Simulation summary

Crystal & Space group & Case & Functional & Remark & Result \\
\hline
Ti3Ir2NiZn3 & P-62m, no. 189 & - & WC & doubtful: the average over energy may be far from the value at the Fermi level itself, and can even change the other way & density of states within about 0.2 eV of the Fermi level 0.764 states/eV per atom \\
TaNbCrRu & P4mm & - & RPA@PBEsol & doubtful: it includes the strain energy of another functional's geometry & formation energy -0.26 eV/atom \\
RbMgAgTe2 & I-4m2 & - & DFT (LDA) & doubtful & hole mass (harmonic mean over directions) 0.895 m_e \\
AuPbAs & R3m & - & PET-MAD-S 1.6+D3(BJ) (machine-learned potential) & - & lowest optical phonon at the zone centre (negative if imaginary) 49.68 cm⁻¹ \\
InAl2GaAs2Sb2 & Pm, no. 6 & +1.5% biaxial strain in the (010) plane & DFT-PBEsol & - & lowest optical phonon at the zone centre (negative if imaginary) 40.45 cm⁻¹ \\
KBrCl2 & R-3m, no. 166 & - & DFT-PBEsol & without LO-TO splitting & highest zone-center phonon 273 cm-1 \\
SrLaPSe & R3m, no. 160 & +0.8% biaxial strain in the (0001) plane & MS2 & - & volume 29.6 Å³/atom \\
TiMnSn2O8 & Immm & - & DFT-PBEsol & - & magnetic moment 0.25 μB/atom \\
Bi4As2Se3 & P-3m1 & -2% uniaxial strain along [1-100] & HSE06+D3 & - & calculated smallest direct gap 0.809 eV; energy relative to the unstrained cell 3.081 meV/atom; uniaxial stress, positive in tension -1.685 GPa \\
CaPd3Au2 & P6/mmm & - & WC & doubtful: it includes the strain energy of another functional's geometry & formation energy -0.43 eV/atom \\
HgAlSBr & P3m1, no. 156 & - & DFT (LDA) & - & hole mass (harmonic mean over directions) 0.475 m_e; shear modulus (Hill average) 13.20 GPa; Young's modulus (Hill average) 33.98 GPa; elastic constant C11 71.16 GPa; elastic constant C12 21.23 GPa \\
SrCa2SnO & P4/mmm, no. 123 & - & DFT-HSE06 & without LO-TO splitting & highest zone-center phonon 314 cm-1 \\